First-principles data

| Crystal | System | Method | Remark | Thermodynamically stable charge state [e] |
|---|---|---|---|---|
| Mg atom inserted into amorphous MgAl2O4 | EF − E_VBM = Eg/2 | DD-PBE0 on r2SCAN geometries | not checked against measurements; a learned potential made the glass | 2 |